First-principles data

Q: What does r2SCAN with semicore states give for an O atom (bonded to 2 In, 1 Ga and 1 Zn at 1.95 to 2.37 Å) in low-density a-InGaZnO<sub>4</sub> model with ρ = 5.53 g·cm⁻³ (defect-free, melt-quenched sample 7) (remark: such values missed their lab check; a learned potential made the glass)?
A: The quadrupole coupling C_Q of ¹⁷O is 2.88 MHz.

Task: estimate the LDA result for polar orthorhombic (Pca21) Hf<sub>0.5</sub>Zr<sub>0.5</sub>O<sub>2</sub> with Ca on 3.12% of the cation sites and compensating vacancies on 1.56% of the O sites ((111) growth plane, 0% biaxial strain, disorder represented by a single quasi-random Zr<sub>16</sub>Hf<sub>15</sub>CaO<sub>63</sub> supercell) (remark: not checked against measurements).
Answer: lattice constant a 5.197 Å, lattice constant b 5.007 Å and lattice constant c 5.034 Å

Q: What does ωB97M-V//ωB97X-D3(BJ) give for the gas-phase ion-pair formation e⁻ + TiCl3(NEt2) → TiCl2(NEt2)⁺ (rearranged) + Cl⁻ + e⁻ (remark: not checked against measurements)?
A: The thermochemical threshold energy at 0 K is 7.84 eV.

Task: estimate the HSE06 result for W<sub>2</sub>CoB<sub>2</sub> (tungsten cobalt boride) (Immm, #71) (remark: not checked against measurements; this method has a lower state, which isn't used).
Answer: ballistic conductance per area (across the (001) plane) 0.560 ×10¹⁵ S/m², ballistic conductance per area (across the (100) plane) 0.695 ×10¹⁵ S/m², ballistic conductance per area (across the (010) plane) 0.900 ×10¹⁵ S/m², ballistic conductance per area (across the (110) plane) 0.749 ×10¹⁵ S/m², ballistic conductance per area (across the (101) plane) 0.674 ×10¹⁵ S/m² and ballistic conductance per area (across the (011) plane) 0.819 ×10¹⁵ S/m²

Q: What does rev-vdW-DF2 give for the reaction HI* → H* + I* on Mo(110) precovered with 6.2 I per nm² (1.12 nm² cell) (remark: this method missed its lab check on clean surfaces' barriers; any barrier to entering the layer is left out)?
A: The energy of the transition state relative to the gas-phase reactant is -0.20 eV.

Task: estimate the rev-vdW-DF2 result for the reaction CH3NHCHCH2* → CH3NHCCH2* + H* on Ru(0001) (remark: this method missed its lab check).
Answer: activation barrier from the adsorbed reactant 0.33 eV and energy of the transition state relative to the gas-phase reactant -1.77 eV

Q: What does LDA on PBEsol geometries give for randomly placed Si atoms on Al sites in Al (Fm-3m) (5.8 per 100 lattice sites)?
A: The density of states at the Fermi level is 0.41 states/(eV atom).

Task: estimate the r²SCAN result for an O atom (bonded to 1 In, 1 Ga and 1 Zn at 1.85 to 2.05 Å) in amorphous mixed oxide of indium, gallium and zinc in the atomic proportions 2:1:1 (defect-free, melt-quenched sample 7) (remark: such values missed their lab check; a learned potential made the glass; the sign means little, as η is near 1).
Answer: quadrupole coupling C_Q of ¹⁷O 3.69 MHz and field-gradient asymmetry η 0.90

Q: What does ωB97M-V//r2SCAN+rVV10 with a CCSD(T) cluster correction give for the etch step (*Si)3SiF + HF(g) → (*Si)2SiF2 + *SiH (HF breaking the Si-Si back bond) on Si(111), with one F on each top Si atom (1.15 nm² cell) (remark: not checked against measurements)?
A: The adsorption energy before reaction (negative if bound) is -0.10 eV and the reaction energy (from the separated reactants to the product) is -0.46 eV.

Task: estimate the PBEsol result for Mg on Ir's site next to a vacancy of Ir in fcc Ir (Fm-3m) (in the lowest form on its migration path) (remark: this method missed its lab check).
Answer: lowest principal value of the elastic dipole (positive if it expands the crystal) -11.6 eV, middle principal value of the elastic dipole (positive if it expands the crystal) -9.4 eV and highest principal value of the elastic dipole (positive if it expands the crystal) -6.7 eV

Q: What does r2SCAN+rVV10 give for a substrate-free Hf<sub>0.5</sub>Zr<sub>0.5</sub>O<sub>2</sub> film with a thickness of 6 cation layers, cut parallel to the (100) plane of the polar Pca21 crystal (polar c axis, alternating Hf and Zr planes, relaxed in-plane lattice parameters, as-cut areas used, clean surfaces labeled by the as-cut polarization) (remark: not checked against measurements; the film left that phase as it relaxed, and what it became depends on the search)?
A: The lower principal in-plane strain from the bulk's lattice (positive if tensile) is -5.98 %, the higher principal in-plane strain from the bulk's lattice (positive if tensile) is 7.44 % and the energy gained by relaxing the in-plane lattice is 113.8 meV per cation.

Q: What does PBEsol ΔSCF on r2SCAN geometries give for C<sub>Si</sub>-Al<sub>Si</sub> in α-quartz SiO<sub>2</sub> (charge -1, atom: Al with 4 O at 1.73 to 1.77 Å, part of the defect) (remark: such values missed their lab check, which had only other elements)?
A: The core-level Al 2p binding-energy shift (relative to Al on Si's site at charge -1) is 0.43 eV.

Task: estimate the r2SCAN-D4/SMD//B3LYP-D4 result for the aqueous cleavage of the Si-O bond of Si(OH)-O at a corner of the cube Si8O12, whose other corners bear H (a cluster model of SiO2) by HF (3 added explicit waters, c(etchant) = 1 mol/L, along the associative path) (remark: this method missed its lab check; in ωB97M-V/SMD it lies below a neighboring minimum, so is no barrier from that side).
Answer: Gibbs energy of the first transition state relative to the separated reactants (Si-F forms, 25 °C) 23.6 kJ/mol

Q: What does CCSD(T)//ωB97X-D3(BJ) give for electron-impact cracking of ClNO gas to NCl⁺ + O + 2e⁻ (remark: not checked against measurements)?
A: The thermochemical threshold energy at 0 K is 16.03 eV.

Q: What does HISS give for Ru on Al's site in α-Al2O3 (R-3c) (net spin 0 μB at charge -1 and 1 μB at charge -2) (remark: one charge is never the lowest (negative U); such values missed their lab check)?
A: The vertical photoionization energy (electron release from charge -2) is 2.69 eV and the vertical emission energy if radiative (hole capture at charge -2) is 6.75 eV.

Q: What does HSE06 give for the V<sub>In</sub> defect in bixbyite In<sub>2</sub>O<sub>3</sub> (charge 0, spin 1/2, on the In site with 6 O at a mean 2.19 Å, about C2 symmetry, nucleus: O with 4 In at 2.16 to 2.23 Å, 2.78 Å from the atom with the most spin, mean of 2 alike)?
A: The principal ¹⁷O hyperfine value (smallest in size) is -1.41 MHz, the principal ¹⁷O hyperfine value (middle in size) is -1.62 MHz, the principal ¹⁷O hyperfine value (largest in size) is -11.1 MHz and the core-polarization part of the isotropic ¹⁷O hyperfine coupling is 2.45 MHz.

Q: What does harmonic transition-state theory on optB88-vdW//rev-vdW-DF2 give for the dissociation of adsorbed AlH(CH<sub>3</sub>)I into adsorbed AlHI and CH<sub>3</sub> on the Al-terminated Al<sub>3</sub>Ta(110) surface (remark: the same calculation in rev-vdW-DF2 missed its lab check on barriers; the saddle has no imaginary mode on a rigid slab)?
A: The log10 of the forward rate constant in s⁻¹ (200 °C) is 3.0, the log10 of the forward rate constant in s⁻¹ (300 °C) is 4.6, the log10 of the forward rate constant in s⁻¹ (400 °C) is 5.7, the log10 of the backward rate constant in s⁻¹ (300 °C, per site at unit coverages) is 9.8 and the log10 of the reaction probability per collision from the gas (300 °C) is 0.0.

Task: estimate the RPA@PBEsol//r2SCAN+rVV10 result for NH3 adsorbed on fluorinated monoclinic ZrO2(-111), with 18.0 F per nm² (coverage 0.75 per nm², intact) (remark: not checked against measurements; the surface is metastable, as it has a lower form; a bond of the surface opens).
Answer: adsorption energy (negative if bound) -1.31 eV

Q: What does LDA give for a (111) superlattice of perovskite SrTiO3 and BaTiO3 (1 and 3 cation planes in turn, stress-free, space group R3m, pseudocubic axes a ≤ b ≤ c) (remark: not checked against measurements; the cell is polar, so this may be a frozen ferroelectric's response; omits the quantum motion that keeps real SrTiO3 non-polar)?
A: The ionic polarization from formal charges is 15.1 μC/cm².

Task: estimate the LAK on r2SCAN geometries result for an O atom (bonded to 2 Ga and 2 Zn; 2.83 Å from the defect) at an O vacancy holding one H (charge +1; as H on metal; the missing O was bonded to 3 Ga; nearest metals Ga at 2.0 Å, Ga at 2.4 Å, Ga at 2.5 Å, Ga at 3.1 Å and Zn at 3.5 Å) in amorphous Ga-Zn oxide (Ga:Zn = 5:1) (remark: such values missed their lab check; a learned potential made the glass).
Answer: quadrupole coupling C_Q of ¹⁷O -3.26 MHz

Q: What does PBE0-D3(BJ)//ωB97X-D3(BJ) give for the gas-phase ion-pair formation e⁻ + SnMeCl → SnCl⁺ + CH3⁻ + e⁻ (remark: not checked against measurements)?
A: The thermochemical threshold energy at 0 K is 9.58 eV.

Task: estimate the B2GP-PLYP-D3(BJ)//ωB97X-D3(BJ) result for the gas-phase dissociative electron attachment e⁻ + Ta(SiH3)F4 → Ta(SiH3)F3 + F⁻ (remark: not checked against measurements).
Answer: thermochemical threshold energy at 0 K 2.68 eV

Task: estimate the PBEsol result for the open [1-100] step on the (0001) surface of Co (P6<sub>3</sub>/mmc, #194) (average of the two alternating single-layer steps on the unreconstructed stepped (11-24) surface with 2.5 Å wide terraces).
Answer: lowering of the step energy by relaxation (per period) 58 meV, number of missing neighbours per period (within 2.92 Å, beyond the terraces') 4, step period 4.25 Å and step height 1.98 Å

Q: What does LAK + Landauer transport give for Al substituting for Cu at the (211) twin boundary in θ-CuAl2 (2.71 solutes per nm² of boundary) (remark: the same calculation in r2SCAN missed its lab check on pure metals' clean boundaries; may include another fault beside the boundary; may not be converged)?
A: The specific resistance added to the clean boundary's is 0.057 fΩ m², the specific resistance is 1.00 fΩ m², the mean electron reflection probability is 48.3 % and the Landauer conductance per area is 0.4813 ×10¹⁵ S/m².

Q: What does DD-r2SCAN give for H<sub>i</sub>-P<sub>Si</sub> in 3C-SiC (F-43m, #216) (ground-state structure at each charge state q) (remark: not checked against measurements)?
A: The relaxation volume (charge 0) is -0.3 Å³, the slope of the formation energy with tensile biaxial strain in the (001) plane (charge 0) is 7 meV/% and the slope of the formation energy with tensile strain under uniaxial stress along [110] (charge 0) is 3 meV/%.

Q: What does PBEsol ΔSCF on HSE06 geometries give for an O atom (bonded to 1 Si at 1.63 Å and 1 Sn at 1.94 Å with an angle of 114°; at the interface) in a stack of amorphous SiO2 on rutile SnO2(101) (remark: atoms' shifts narrowly missed their lab check; one small model of the interface)?
A: The core-level O 1s binding-energy shift (relative to the mean line inside the rutile SnO2) is 0.90 eV, the initial-state part of the O 1s shift (relative to the mean line inside the rutile SnO2) is 0.22 eV and the final-state (screening) part of the O 1s shift (relative to the mean line inside the rutile SnO2) is 0.68 eV.

Q: What does rev-vdW-DF2 give for CHCHCHCH_ads → CHCHCHC_ads + H_ads on silicon-terminated tetragonal MoSi<sub>2</sub>(112) (remark: not checked against measurements)?
A: The reaction energy (each species adsorbed separately) is -0.33 eV.

Q: What does HSE06 on r2SCAN geometries give for an O atom (bonded to 3 In; 2.00 Å from the defect) at interstitial H (charge +1; as a hydroxyl; nearest metals In at 2.6 Å, Zn at 2.6 Å, In at 2.6 Å, In at 2.6 Å and In at 2.7 Å) in amorphous mixed oxide of indium, gallium and zinc in the atomic proportions 5:1:3 (remark: such values missed their lab check; a learned potential made the glass)?
A: The quadrupole coupling C_Q of ¹⁷O is 3.98 MHz.

Q: What does r2SCAN+rVV10 give for wurtzite AlN doped with 33.3% Sc on the cation sites, with the dopants aligned in continuous columns along the c axis (stress-free conditions, Al<sub>32</sub>Sc<sub>16</sub>N<sub>48</sub> computational cell, concerted polarization reversal of the whole cell via the layered hexagonal geometry) (remark: not checked against measurements)?
A: The switching barrier is 108.5 meV per formula unit and the energy of the reversed state relative to the start, with the dopants left in place is 0.0 meV per formula unit.

Q: What does r2SCAN+rVV10 give for the reaction H* + H* → H2(g) (recombinative desorption; both atoms leave one Ge atom) with both atoms from the first of two neighbouring top atoms that aren't dimerised (GeH-H and GeH-H) on hydrogen-passivated germanium (001) 2×1 surface at −3.0% strain parallel to the surface (in-plane supercell area 2.41 nm²) (remark: not checked against measurements)?
A: The reaction energy (to the separated products) is 0.85 eV and the reaction energy (to the adsorbed products, before desorption) is 1.05 eV.

Q: What does r2SCAN-D4//ωB97X-D3(BJ) give for the gas-phase dissociative ionization e⁻ + GeMe3(O2CH) → GeMe3⁺ + O2CH + 2 e⁻ (remark: not checked against measurements)?
A: The thermochemical threshold energy at 0 K is 10.57 eV.

Task: estimate the r2SCAN-D4//ωB97X-D3(BJ) result for the prereaction complex for the ligand exchange Ni(CH<sub>2</sub>CHCH<sub>2</sub>)<sub>2</sub>(g) + Zn(C<sub>2</sub>H<sub>5</sub>)<sub>2</sub>(g) → Ni(CH<sub>2</sub>CHCH<sub>2</sub>)(C<sub>2</sub>H<sub>5</sub>)(g) + Zn(CH<sub>2</sub>CHCH<sub>2</sub>)(C<sub>2</sub>H<sub>5</sub>)(g) (singlet state) (remark: not checked against measurements).
Answer: enthalpy at 298 K relative to the separated reactants -21.0 kJ/mol